Calculated properties

* Mn-Fe-Ga compound MnFeGa (P63/mmc, no. 194), (10-13) surface plane: r2SCAN γ_surf 1.66 J m⁻²
* LiC5H3O4N2·H2O (P1): HSE06 magnetic moment 0.00 μB per atom
* Ti-Ta-Nb compound Ti4Ta2Nb5 (P-1, no. 2), (001) surface plane: r2SCAN γ_surf 2.17 J m⁻²
* V3AsO (Cmcm, no. 63): r2SCAN magnetic moment 0.00 μB per atom
* Ti-Zn-Sn compound Ti6ZnSn (Pm-3, no. 200), (211) surface plane: r2SCAN workfunction 3.70 eV
* Ba24Sr11MgO36 (Pm): r²SCAN0 atomic volume 19.6 Å³/atom
* barium lanthanum oxide Ba3La4O9 (R3, no. 146): r2SCAN compression modulus 94 GPa
* ordered Hf1.5Zr0.5C (R-3m, no. 166): r2SCAN atomic volume 16.7 Å³/atom
* calcium cobalt boride CaCo2B6 (Immm, no. 71), (121) surface plane: RPA, on RPBE's structures E_ads^RPA(CO) -1.24 eV
* thallium niobium selenide Tl2Nb3Se6 (R32, no. 155): r2SCAN magnetic moment 0.00 μB per atom
* Y3TlN (Pm-3m), (211) surface: r2SCAN γ_surf 1.39 J m⁻²
* calcium copper phosphide CaCuP (P63/mmc, no. 194): r²SCAN+rVV10 magnetic moment 0.00 μB per atom
* Zn2TiON2 (P63mc, no. 186), neutral N monovacancy, N-rich limit: r2SCAN E_form 3.50 eV
* Sc4HfN5 (Immm), interstitial Mg: r2SCAN binding energy (BE) of one additional Mg atom -7.01 eV, single-Mg insertion potential -3.51 V, effective volume of one added magnesium atom 16.0 Å3, Δμ_tot of the cell upon incorporation of a single Mg atom 0.00 μ_B
* Tl2P2S6 (Immm): r2SCAN mass density 4.31 g/cm^3, ΔE vs. competing phases -38 meV per atom, E_coh 3.27 eV per atom
* silver zinc indium sulfide AgZn2InS4 (I-42m, no. 121): the study of doping limits (r²SCAN+rVV10, against HSE06's band edges) CBM energy minus n-type Fermi-level pinning energy 0.649 eV, p-type pinning level E_pin − E_VBM 0.67 eV
* B19 MoIr (Pmma): r²SCAN, from the Fermi surface mean free-carrier plasma frequency ωpl 6.85 eV
* Cu2MgGeTe3S(010) surface (Cm, no. 8), against: water: band alignment (HSE06, as a correction to r²SCAN+rVV10) CBM energy above the H⁺/H₂ level at pH 7 (HSE06) -0.38 eV, VBM offset below the O₂/H₂O redox level at pH 7 (HSE06) 0.35 eV, lower of the HSE06 driving forces for hydrogen and oxygen evolution at pH 7 -0.38 eV
* tetragonal erbium phosphate: DD-r²SCANH (remark: 4f levels left out) calculated band gap 9.97 eV
* Fe-Pt compound FePt8 (I4/mmm, no. 139), (301) surface plane: RPBE RPBE-calculated hydrogen adsorption energy ΔE_H* -0.35 eV
* sodium niobate (NaNbO3) (Pna21, no. 33): r²SCANh magnetic moment 0.00 μB per atom
* TaSi15C16(111) surface (Cm, no. 8): r2SCAN γ_surf 2.48 J m⁻²
* AlB2-type ThNi2: r2SCAN magnetic moment 0.00 μB per atom
* ZrMnSi2 (Immm), (101) surface: r2SCAN molecular H2 adsorption energy (DFT, r2SCAN) -0.25 eV